DFT results

neutral Ru atom interacting with a neutral Sn atom in vacuum, lowest electronic state found, relative to the separate atoms by scalar-relativistic r²SCAN (remark: not checked against measurements) -> interaction energy at a separation of 0.8 Å 606.9 eV, interaction energy at a separation of 0.9 Å 377.8 eV, interaction energy at a separation of 1 Å 243.6 eV, interaction energy at a separation of 1.1 Å 159.1 eV, interaction energy at a separation of 1.2 Å 104.2 eV, interaction energy at a separation of 1.3 Å 67.59 eV
an isolated pair of neutral He and Ir atoms, lowest electronic state found, relative to the separate atoms by scalar-relativistic PBE0 (remark: not checked against measurements; lacks spin-orbit coupling, which matters here) -> interaction energy at a separation of 0.6 Å 140.9 eV, interaction energy at a separation of 0.7 Å 80.90 eV, interaction energy at a separation of 0.8 Å 47.47 eV, interaction energy at a separation of 0.9 Å 27.95 eV, interaction energy at a separation of 1 Å 16.31 eV, interaction energy at a separation of 1.1 Å 9.398 eV
neutral S atom interacting with a neutral Te atom in vacuum, lowest electronic state found, relative to the separate atoms by scalar-relativistic CCSD(T) (remark: not checked against measurements) -> interaction energy at a separation of 1 Å 143.9 eV, interaction energy at a separation of 1.1 Å 97.53 eV, interaction energy at a separation of 1.2 Å 65.81 eV, interaction energy at a separation of 1.3 Å 43.39 eV, interaction energy at a separation of 1.4 Å 27.51 eV, interaction energy at a separation of 1.5 Å 16.44 eV
neutral Al atom interacting with a neutral V atom in vacuum, lowest electronic state found, relative to the separate atoms by scalar-relativistic LDA (remark: not checked against measurements) -> interaction energy at a separation of 1.6 Å 3.761 eV, interaction energy at a separation of 1.8 Å 0.555 eV, interaction energy at a separation of 2 Å -1.319 eV, interaction energy at a separation of 2.2 Å -2.151 eV